Computed values

According to PBEsol+D4, Al3Te2Se2 (space group C2/m) (+1.5% biaxial strain in the (100) plane) has a mean density of states in a window of roughly ±0.2 eV centred on E$_F$ of 0.219 states/eV per atom, a strain energy E$_s$ of 3.500 meV per atom and a mean in-plane stress σ$_∥$ (positive = tensile) of 1.610 GPa.
According to r2SCAN, Hf2Fe7 (space group C2/m) (+3.38% shear strain between [100] and [010]) has a mean density of states in a window of roughly ±0.2 eV centred on E$_F$ of 0.559 states/eV per atom, a spin polarization near the Fermi level of -16.97 %, a largest on-site spin moment of 2.643 μB, a strain energy E$_s$ of 4.247 meV per atom and a shear stress τ of 2.930 GPa.
According to AM05, Sc$_2$Au (space group I4/mmm, tetragonal) has a mean density of states in a window of roughly ±0.2 eV centred on E$_F$ of 1.833 states/eV per atom and a ⟨v$_F$⟩ of 2.127 10⁵ m/s.
At the r2SCAN level, V$_3$Co$_7$ (space group C2/m, monoclinic) ((100)-plane biaxial strain: -0.5%) shows a mean density of states in a window of roughly ±0.2 eV centred on E$_F$ of 0.864 states/eV per atom, a strain energy E$_s$ of 0.844 meV per atom and a mean in-plane stress σ$_∥$ (positive = tensile) of -2.525 GPa.
According to rMS-RPBEl, Ta$_8$Hg (space group I4/mmm, tetragonal) has a mean density of states in a window of roughly ±0.2 eV centred on E$_F$ of 0.807 states/eV per atom.
At the PBEsol level, Ca$_3$ScNSb$_2$ (space group Immm, orthorhombic) (uniaxial ε_[010] = +1%, ε$_⊥$ = 0) shows a mean density of states in a window of roughly ±0.2 eV centred on E$_F$ of 0.040 states/eV per atom, a strain energy E$_s$ of 0.909 meV per atom and an applied uniaxial stress (σ > 0 for tension) of 1.317 GPa.
At the LDA level, RuTi$_3$Al$_4$ (space group P4/mmm, tetragonal) shows a mean density of states in a window of roughly ±0.2 eV centred on E$_F$ of 0.911 states/eV per atom.
At the PBEsol+SOC level, Sc2Rh4TlAl (space group P4/mmm) shows a mean density of states in a window of roughly ±0.2 eV centred on E$_F$ of 0.225 states/eV per atom.
According to PBEsol, Ti$_4$W$_5$ (space group P$\bar{3}$m1, trigonal) ((10$\bar{1}$0)-plane biaxial strain: +1%) has a mean density of states in a window of roughly ±0.2 eV centred on E$_F$ of 1.356 states/eV per atom, a strain energy E$_s$ of 2.281 meV per atom and a mean in-plane stress σ$_∥$ (positive = tensile) of 2.501 GPa.
At the MS-PBEl level, Sc6RuTe2 (space group P-62m) (-2.25% uniaxial strain along [1-100], other dimensions held) (remark: doubtful: the cells may differ in a second way, such as a distortion that only some of them made, so their differences needn't come from the stated change) shows a mean density of states in a window of roughly ±0.2 eV centred on E$_F$ of 0.928 states/eV per atom.
At the r2SCAN level, CoPd$_4$Ni$_2$Cu (space group P4mm, tetragonal) ((001)-plane biaxial strain: +2%) shows a mean density of states in a window of roughly ±0.2 eV centred on E$_F$ of 0.965 states/eV per atom, a spin polarization near the Fermi level of -69.72 %, a largest on-site spin moment of 2.232 μB, a strain energy E$_s$ of 4.046 meV per atom and a mean in-plane stress σ$_∥$ (positive = tensile) of 2.465 GPa.
According to PBEsol+SOC, CoNi2Ga (space group P4/mmm) has a mean density of states in a window of roughly ±0.2 eV centred on E$_F$ of 1.089 states/eV per atom, a largest on-site spin moment of 1.197 μB and a maximum magnitude of the site-projected orbital moment of 0.084 μB.
According to r2SCAN, Mo3Pt5 (space group Cmmm) has a mean density of states in a window of roughly ±0.2 eV centred on E$_F$ of 1.026 states/eV per atom and a total-energy difference E − E_P4/mmm of 115.8 meV per atom.
According to r2SCAN-L, BaRh3Pb2 (space group P6/mmm) (on the lattice of BaRh3Sn2) has a mean density of states in a window of roughly ±0.2 eV centred on E$_F$ of 0.357 states/eV per atom.
At the SOGGA level, V$_3$Re$_4$Si (space group Pmmm, orthorhombic) (at the lattice parameters of V$_3$Mn$_4$Si) shows a mean density of states in a window of roughly ±0.2 eV centred on E$_F$ of 0.526 states/eV per atom.
At the WC level, VCo2Si (space group Fm-3m) shows a mean density of states in a window of roughly ±0.2 eV centred on E$_F$ of 1.135 states/eV per atom, a ⟨v$_F$⟩ of 1.810 10⁵ m/s, a spin polarization near the Fermi level of 18.38 % and a largest on-site spin moment of 0.990 μB.
At the PBEsol level, Ta$_2$W$_4$Mo (space group R$\bar{3}$m, rhombohedral) shows a mean density of states in a window of roughly ±0.2 eV centred on E$_F$ of 0.395 states/eV per atom.
According to HSE06, TaCu$_3$Al (space group Cmcm, orthorhombic) has a mean density of states in a window of roughly ±0.2 eV centred on E$_F$ of 0.273 states/eV per atom.
According to MS-PBEl, Rh$_2$Pt$_5$ (space group C2/m, monoclinic) (uniaxial ε_[100] = +2%, ε$_⊥$ = 0) has a mean density of states in a window of roughly ±0.2 eV centred on E$_F$ of 1.812 states/eV per atom.
At the r2SCAN level, RuNi$_3$Cu$_3$Al (space group R3m, rhombohedral) shows a mean density of states in a window of roughly ±0.2 eV centred on E$_F$ of 0.872 states/eV per atom.
According to PBEsol+SOC, ScNbMn2 (space group P4/mmm) has a mean density of states in a window of roughly ±0.2 eV centred on E$_F$ of 1.063 states/eV per atom, a largest on-site spin moment of 0.903 μB and a maximum magnitude of the site-projected orbital moment of 0.021 μB.
At the r2SCAN+rVV10 level, Pt$_4$Cu$_3$Al (space group I4/mmm, tetragonal) ((001)-plane biaxial strain: +2%) shows a mean density of states in a window of roughly ±0.2 eV centred on E$_F$ of 0.344 states/eV per atom.
At the PBEsol level, LuBiO2 (space group R-3m) shows a mean density of states in a window of roughly ±0.2 eV centred on E$_F$ of 0.131 states/eV per atom.
At the r2SCAN level, ordered Hg$_{0.2}$Mg$_{0.8}$O (space group I4/mmm, tetragonal) shows a mean density of states in a window of roughly ±0.2 eV centred on E$_F$ of 0.039 states/eV per atom.
According to optB88-vdW, AgCo$_4$Ni$_3$ (space group P3m1, trigonal) (ε$_{biax}$ = -2.25% in the (0001) plane, all other strains zero) has a mean density of states in a window of roughly ±0.2 eV centred on E$_F$ of 0.992 states/eV per atom, a spin polarization near the Fermi level of -65.44 % and a largest on-site spin moment of 1.611 μB.
According to LDA, MnNF (space group Pmn2$_1$, orthorhombic) has a mean density of states in a window of roughly ±0.2 eV centred on E$_F$ of 0.514 states/eV per atom and a largest on-site spin moment of 1.826 μB.
According to r2SCAN+rVV10+SOC, Au$_7$Ni$_2$ (space group P$\bar{3}$1m, trigonal) (ε_[1$\bar{1}$00] = -1.5%, uniaxial) has a mean density of states in a window of roughly ±0.2 eV centred on E$_F$ of 0.601 states/eV per atom.
According to PBEsol, Hf$_2$InP (space group P6$_3$/mmc, hexagonal) (ε$_{biax}$ = +1.5% in the (0001) plane, all other strains zero) has a mean density of states in a window of roughly ±0.2 eV centred on E$_F$ of 0.308 states/eV per atom, a strain energy E$_s$ of 6.615 meV per atom and a mean in-plane stress σ$_∥$ (positive = tensile) of 3.573 GPa.
According to PBEsol, La2Au3Al4Ge (space group P-4m2) has a mean density of states in a window of roughly ±0.2 eV centred on E$_F$ of 0.385 states/eV per atom.
According to r2SCAN, Mn$_3$AsCl$_2$Br (space group Pm, monoclinic) ((010)-plane biaxial strain: -1.5%) has a mean density of states in a window of roughly ±0.2 eV centred on E$_F$ of 0.453 states/eV per atom, a spin polarization near the Fermi level of -77.81 % and a largest on-site spin moment of 4.454 μB.
According to r2SCAN+D3(BJ)-ATM+SOC, Ta2MoS5Se (space group Cm) (+4.5% shear strain between [100] and [010]) has a mean density of states in a window of roughly ±0.2 eV centred on E$_F$ of 0.582 states/eV per atom.
According to r2SCAN, RuNi$_2$Cu$_3$ (space group Pm, monoclinic) ((010)-plane biaxial strain: -1%) has a mean density of states in a window of roughly ±0.2 eV centred on E$_F$ of 0.946 states/eV per atom, a strain energy E$_s$ of 2.769 meV per atom and a mean in-plane stress σ$_∥$ (positive = tensile) of -3.972 GPa.